Computed values

* bare CoSi2(111), ending in a Si-Co-Si trilayer, intact adsorbed RuO4, coverage 0.91 per nm²: r²SCAN on r²SCAN+rVV10 geometries (remark: partly dissociated, with a bond stretched by over 18%; may be in another magnetic state; at best metastable, as a reacted form is lower; a bond of the surface opens) work function of the adsorbate-covered surface 5.76 eV